## hydroxylated α-Al2O3(0001), with 5.1 terminal OH and 5.1 bridging OH per nm², surface O atom (bonded to Al, and to Si of the adsorbate; 0.1 Å below the adsorbate-free surface's top heavy atom) beside the adsorbed product of the step O-H* + SiH(NMe2)3 → O-SiH(NMe2)2* + HNMe2, coverage 0.73 per nm²
r²SCAN+rVV10 results
remark: the product may have lower forms
bonded O–Al distance: 1.71 angstrom
r(O_surf–Si_ads): 1.60 angstrom